Task: estimate the PET-MAD-S 1.6+D3(BJ) (machine-learned potential) result for Ge₃HfSi₂N₈ (C2) (remark: doubtful: the cell and its end members may not have kept one structure).
Answer: E_mix (ref. Ge₃Si₃N₈ and Ge₃Hf₃N₈, both C2) 42.46 meV/atom

Task: estimate the LDA result for a two-dimensional crystal of SnNbS₄ (P2/m) (2 ML).
Answer: WF 5.98 eV